According to r²SCAN, LaRu2IrB2 (space group Cmmm, orthorhombic) has an energy of formation of -0.57 eV/atom.
According to r²SCAN, Bi2ZnO6 (space group P42/mnm, tetragonal) has an energy of formation of -1.05 eV/atom.
According to r²SCAN, ZrPt9Sb2 (space group P4/mmm) has an energy of formation of -0.45 eV/atom.
At the r2SCAN+rVV10 level, BaSnAs2 (space group I4/mcm, tetragonal) shows an energy of formation of -0.80 eV/atom.
According to r2SCAN+rVV10, ordered LaSb0.5P0.5 (space group P4/mmm, tetragonal) has an energy of formation of -1.58 eV/atom.
At the r²SCAN level, Hf2MnPd (space group Fm-3m, cubic) shows an energy of formation of -0.26 eV/atom.
At the r²SCAN level, Zn11InGa (space group C2/m, monoclinic) shows an energy of formation of 0.09 eV/atom.
At the r²SCAN level, TlPtIO6 (space group P312, trigonal) shows an energy of formation of -0.52 eV/atom.
According to r²SCAN, Sc4IrCu2In (space group R-3m) has an energy of formation of -0.57 eV/atom.
According to r2SCAN+rVV10, CsCrSnS4 (space group Pm) has an energy of formation of -1.02 eV/atom.
According to r2SCAN+rVV10, NaAgOsBr6 (space group P-31c, trigonal) has an energy of formation of -0.57 eV/atom.
According to r²SCAN, LiSrIn (space group Imma, orthorhombic) has an energy of formation of -0.39 eV/atom.